First-principles data

[HSE06 hybrid DFT] PtRbO₆I (112̄0) surface (P312), 10.4 Å slab: electron affinity = 4.77 eV